1. amorphous TiO₂ with 4.1 OH per 100 Å² of surface, reaction O-H* + Ru(C6H6)(chd) → O-Ru(C6H6)(chd·H)* (Ru(C6H6)(chd) = (benzene)(1,3-cyclohexadiene)ruthenium), supercell area 1.46 nm², p_gas = 10 Pa: transition-state theory on r²SCAN+rVV10 (remark: this method missed its lab check on sticking probabilities; a lower path may exist; one patch of a glass that a learned potential made) Arrhenius activation energy of the surface reaction starting from the adsorbed state at 250 °C 0.40 eV, log10(A / s⁻¹) for the reaction from the adsorbed state at 250 °C 11.8, log10 of the forward rate constant from the adsorbed state (s⁻¹) at 250 °C 7.9, lg(k_rev/s⁻¹), T = 250 °C 6.5, log10 of the one-way (forward) rate per site in s⁻¹ at 250 °C, with no reverse reaction 3.6